{"formula": "Mg3Cd3S5Se", "sg": "P3m1", "xc": "HSE06@PBE", "computed width of the largest electronic gap close to EF [eV]": 2.535, "computed electronic gap between occupied and empty levels [eV]": 2.535}